DFT results

Task: estimate the r²SCAN+rVV10 result for LaIr₂Ge₂ (113) in P4/nmm, tetragonal.
Answer: surface energy γ 1.8 J/m^2

Task: estimate the r²SCAN+rVV10 result for BaIr₂Sn₂ in P4/nmm, tetragonal.
Answer: elastic shear modulus 38 GPa and Young's modulus 101 GPa

Task: estimate the PBE0 result for Mg₈Sc₁₅InO₃₂ in R3̄m, rhombohedral.
Answer: formation energy from the elements -3.3 eV per atom

Q: What does r2SCAN meta-GGA give for La₂C₂Se in C2/c, monoclinic?
A: The elastic shear modulus is 32 GPa and the Young's modulus is 84 GPa.

Q: What does r2SCAN meta-GGA give for a neutral Fe-site vacancy (V_Fe) in Fe₃Pd₄ in C2/m, monoclinic?
A: The vacancy-induced change in total magnetic moment is -2.76 Bohr magnetons.

Task: estimate the r²SCAN+rVV10 result for DySbTe₂Se in R3m, rhombohedral.
Answer: atomic volume 31 Å3/atom

Task: estimate the r2SCAN meta-GGA result for Sc₂IrO₆ in P4₂/mnm, tetragonal.
Answer: theoretical density 5.98 g/cm³, ΔE vs. competing phases 47 meV/atom and cohesion energy 6.00 eV per atom

Task: estimate the r2SCAN meta-GGA result for the (110) surface of Y3AlN in Pm-3m.
Answer: surface energy γ 1.5 J/m^2

Task: estimate the r2SCAN meta-GGA result for MgTeO₄ in Cmcm, orthorhombic.
Answer: net magnetization 0.0 μB per atom

Task: estimate the an optimally tuned hybrid with spin-orbit coupling result for CuGeAsS in Pmn21.
Answer: theoretical band gap 0.8 eV

Task: estimate the r²SCAN+rVV10 result for Hf₃SnO₈ in P1̄, triclinic.
Answer: theoretical density 9.37 g/cm³, ΔE vs. competing phases 39 meV/atom and cohesion energy 7.21 eV per atom

Task: estimate the r2SCAN meta-GGA result for AgPtPS2 in Cmc21 (remark: no self-trapped carrier was found).
Answer: EST(h⁺) 0.00 eV

Task: estimate the r²SCAN+rVV10 result for the Na interstitial (Naᵢ) in ordered Cd₀.₂₅Zn₀.₇₅Te in P4̄3m, cubic (remark: may include the filling of a band).
Answer: binding energy of a single interstitial Na atom -0.72 eV and voltage on addition of one Na atom -0.72 V

Task: estimate the r²SCAN+U result for Ba3Mo2O9 in R-3c.
Answer: elastic shear modulus 27 GPa and Young's modulus 72 GPa

Q: What does r²SCAN, without spin-orbit coupling, over all directions give for AlAsO₄ in P3₁21, trigonal?
A: The electron effective mass m* is 0.51 m0.

Task: estimate the r²SCAN+U result for Gd₃CuO₆ (11̄0) in P1̄, triclinic.
Answer: surface energy γ 0.9 J/m^2